Task: estimate the rev-vdW-DF2//r2SCAN+rVV10 result for the reaction Ru(tmm)(CO)3 → C7H5O3Ru* + H* (by C-H scission, and then H2O leaves to the gas; Ru(tmm)(CO)3 = tricarbonyl(trimethylenemethane)ruthenium) at a full inhibitor layer of aniline (bound by aniline + OH* → C6H6N* + H2O; 3.6 per nm²), less one molecule per cell, on wurtzite CoO(0001) with 5.7 bridging OH per nm² (a model of cobalt's native oxide) (1.40 nm² cell) (remark: not checked against measurements; an unconfirmed saddle; this method nearly closes the oxide's gap).
Answer: transition-state energy (relative to the separated reactants) 0.60 eV, activation barrier (from the adsorbed state) 1.17 eV and shift of the transition-state energy by the inhibitor (inhibited less uninhibited surface, each at its best site) 0.27 eV

Task: estimate the transition-state theory on optB88-vdW//r2SCAN+rVV10 result for the reaction N-H* + MoF6 → N-MoF5* + HF on NH-terminated TiN(111) (a full NH monolayer on the sites of the next N layer) (10 Pa gas pressure, 0.93 nm² cell) (remark: r2SCAN+rVV10 missed its lab check on sticking probabilities; crowded by its periodic images; the adsorbed molecule is an ion).
Answer: log10 of the net rate per site in s⁻¹, ignoring competing reactions (150 °C) -9.4, log10 of the net rate per site in s⁻¹, ignoring competing reactions (250 °C) -5.6, log10 of the net rate per site in s⁻¹, ignoring competing reactions (350 °C) -2.9 and log10 of the net rate per site in s⁻¹, ignoring competing reactions (450 °C) -1.1

Task: estimate the r2SCAN+rVV10 result for the reaction Si-H* + Hf(OiPr)4 → Si-OiPr* + HfH(OiPr)3 (Hf(OiPr)4 = tetraisopropoxohafnium) on Si(100) (2×1) reconstructed surface with every dimer atom capped by one H (2.36 nm² of surface per supercell).
Answer: Si-O distance at the transition state (a bond that the reaction forms) 2.07 Å, Hf-H distance at the transition state (a bond that the reaction forms) 2.68 Å, Si-H distance at the transition state (a bond that the reaction breaks) 1.53 Å, Hf-O distance at the transition state (a bond that the reaction breaks) 2.08 Å, lower bound on the transition state's imaginary frequency 81 cm-1 and zero-point correction to the transition-state energy (relative to the separated reactants) 0.04 eV

Q: What does optB88-vdW//r2SCAN+rVV10 give for the reaction HfCp2Cl2 → Hf(C5H5)2Cl* + Cl* (HfCp2Cl2 = dichlorobis(cyclopentadienyl)hafnium) on clean c-TaN(100), distorted (1.54 nm² of surface per supercell) (remark: r2SCAN+rVV10 missed its lab check on barriers; a structure isn't fully relaxed; its electronic state is in doubt; the ideal slab's distortion is peculiar to this cell)?
A: The activation barrier (from the adsorbed state) is 0.32 eV and the transition-state energy (relative to the separated reactants) is -2.11 eV.

Task: estimate the transition-state theory on r2SCAN+rVV10 result for the reaction Hf(NMe2)4 → C8H23HfN4* + H* (by C-H scission; Hf(NMe2)4 = tetrakis(dimethylamido)hafnium) at a full inhibitor layer of 1,3-diisopropylimidazol-2-ylidene (bound by IiPr → IiPr*; 1.3 per nm²) on pristine Cu(111) (10 Pa gas pressure, 1.48 nm² cell) (remark: not checked against measurements; assumes that the H is carried off; with estimated vibrations).
Answer: log10 of the net rate per site in s⁻¹, ignoring competing reactions (150 °C) -11.9, log10 of the net rate per site in s⁻¹, ignoring competing reactions (250 °C) -10.7 and log10 of the net rate per site in s⁻¹, ignoring competing reactions (350 °C) -9.8

Task: estimate the transition-state theory on optB88-vdW//r2SCAN+rVV10 result for the reaction C4H11OSi* → CH2* + C3H9OSi* at a full inhibitor layer of methoxytrimethylsilane (bound by SiMe3(OMe) → SiC4H11O* + ½ H2; 2.5 per nm²) on bare Ru(0001) (1.57 nm² cell) (remark: r2SCAN+rVV10 missed its lab check on layers' densities and losses; an unconfirmed saddle; faster ways of decomposing weren't searched; some of the layer's molecules broke further as it was packed; the product can fall back, so it assumes a further step that takes 1 s; the products may lie far above their lowest places; with estimated vibrations).
Answer: log10 of the net rate per site in s⁻¹, ignoring competing reactions (150 °C) 5.4, log10 of the net rate per site in s⁻¹, ignoring competing reactions (250 °C) 4.4, log10 of the net rate per site in s⁻¹, ignoring competing reactions (350 °C) 3.7 and log10 of the net rate per site in s⁻¹, ignoring competing reactions (450 °C) 3.1

Q: What does r2SCAN+rVV10 give for Mo(CO)6 adsorbed on a full inhibitor layer of N,N-dimethylaniline (bound by PhNMe2 → C8H10N* + ½ H2; 2.0 per nm²) on pristine Mo(110) (1.54 nm² of surface per supercell)?
A: The shortest distance from the molecule's O to an inhibitor's H is 2.40 Å, the height of the precursor's Mo above the undisturbed layer's top heavy atom is 2.6 Å and the net Bader charge of the adsorbed molecule is -0.12 e.

Q: What does HSE06-D3(BJ)//r2SCAN+rVV10 give for the reaction Ir(MeCp)(chd) → Ir(MeCp)* + chd (Ir(MeCp)(chd) = (1,3-cyclohexadiene)(methylcyclopentadienyl)iridium) on a-SiO₂ slab with 4.1 surface OH per nm² (1.45 nm² of surface per supercell) (remark: r2SCAN+rVV10 missed its lab check on barriers; one patch of a glass that a learned potential made; the products lie above the transition state; the slab has a lower form)?
A: The activation barrier (from the adsorbed state) is 2.18 eV and the transition-state energy (relative to the separated reactants) is 0.99 eV.

Task: estimate the transition-state theory on rev-vdW-DF2//r2SCAN+rVV10 result for the reaction Hf(MeCp)2Me(OMe) → Hf(MeCp)2(OMe)* + Me* (Hf(MeCp)2Me(OMe) = methoxo(methyl)bis(methylcyclopentadienyl)hafnium) at a full inhibitor layer of butanethiol (bound by BuSH → C4H9S* + ½ H2; 6.1 per nm²), less one molecule per cell, on pristine W(110) (10 Pa gas pressure, 1.48 nm² cell) (remark: not checked against measurements; from a constrained structure, not a true saddle; the final products' energy is unknown; the reference layer relaxed to a lower form; with estimated vibrations).
Answer: log10 of the net rate per site in s⁻¹, ignoring competing reactions (150 °C) -68.2, log10 of the net rate per site in s⁻¹, ignoring competing reactions (250 °C) -56.2 and log10 of the net rate per site in s⁻¹, ignoring competing reactions (350 °C) -48.0

Q: What does transition-state theory on r2SCAN+rVV10 give for the reaction [C6H6N]* + Ru(EtCp)2 → EtCp* + [C6H6N]Ru(EtCp) (Ru(EtCp)2 = bis(ethylcyclopentadienyl)ruthenium) at a full inhibitor layer of aniline (bound by aniline + OH* → C6H6N* + H2O; 3.3 per nm²) on hexagonal-phase La₂O₃(0001) hydroxylated to 10.0 OH groups/nm² (10 Pa gas pressure, 1.20 nm² cell) (remark: not checked against measurements; from a constrained structure, not a true saddle; the final products' energy is unknown; the slab has a lower form; the surface has many forms, and lower ones may exist; with estimated vibrations)?
A: The log10 of the net rate per site in s⁻¹, ignoring competing reactions (150 °C) is -59.6, the log10 of the net rate per site in s⁻¹, ignoring competing reactions (250 °C) is -48.5 and the log10 of the net rate per site in s⁻¹, ignoring competing reactions (350 °C) is -41.0.

Q: What does transition-state theory on HSE06-D3(BJ)//r2SCAN+rVV10 give for the reaction Ru(tmm)(CO)3 → Ru(tmm)(CO)2* + CO (Ru(tmm)(CO)3 = tricarbonyl(trimethylenemethane)ruthenium) at a full inhibitor layer of bis(dimethylamino)dimethylsilane (bound by SiMe2(NMe2)2 + H* → SiC4H12N* + C2H7N; 2.0 per nm²), less one molecule per cell, on a-MoO₃ with 4.1 OH/nm² (Mo native oxide model) (10 Pa gas pressure, 1.46 nm² cell) (remark: not checked against measurements; an unconfirmed saddle; one patch of a glass that a learned potential made; with estimated vibrations)?
A: The log10 of the rate constant of the reaction from the adsorbed state in s⁻¹ (250 °C) is -5.8.

Q: What does transition-state theory on optB88-vdW//r2SCAN+rVV10 (no better than guessing on published processes) give for the initial uptake of Mo(CO)6 with no inhibitor on uncovered TiN(100) compared with amorphous SiO₂ having an OH density of 4.1 nm⁻² (under 10 Pa of precursor) (remark: r2SCAN+rVV10 missed its lab check on sticking probabilities; first steps on ideal surfaces, not a film's selectivity; one patch of a glass that a learned potential made; the slab has a lower form; this approach missed its lab check on selectivity; uptake on TiN(100) may be too high)?
A: The log10 of the uptake rate on TiN(100) over that on SiO2 (150 °C) is 7.1 and the log10 of the uptake rate on TiN(100) over that on SiO2 (250 °C) is 6.4.